Calculated properties

Crystal & Space group & Case & Method & Substitution energy [eV] \\
\hline
rhombohedral Ti$_2$Te$_3$ & R-3, #148 & P replacing Te, substitution level 1/18 & DFT-r2SCAN & 0.01 \\